First-principles data

At the DFT-r2SCAN level, V substituting for Hf in La2Hf3O9 [I23] (1 in 6) (remark: doubtful) shows an energy of substitution of 3.0 eV.